Simulation summary

When SrRu2SiP in I4mm is calculated with r2SCAN, the volume is 18.1 Å³/atom. We ran PBEsol on Zn₃S₂Se in P6₃mc (external pressure of 8 GPa) and found that its volume is 18.5 Å³/atom. We ran PBEsol on Li₂NbVS₄ in P6̄m2 and found that its elastic constant C13 is 39.50 GPa, its elastic constant C33 is 139.3 GPa, its elastic constant C44 is 54.98 GPa, its Poisson's ratio (Hill average) is 0.208, its longitudinal speed of sound in a polycrystal is 6.532 km/s and its transverse speed of sound in a polycrystal is 3.967 km/s. When ordered Sc₂MnFeSi₁.₅Ge₀.₅ in Pm (biaxial ε_∥ = +1.5%, (010) plane) is calculated with r2SCAN, the net moment is 0.99 μB/atom.